Computed values

Ti3VIn2 (P-3m1) by r²SCAN -> interband ε2 (0.5 eV) 36, interband ε2 (0.75 eV) 29, interband ε2 (1 eV) 28, interband ε2 (1.25 eV) 29, interband ε2 (1.5 eV) 26, interband ε2 (2 eV) 22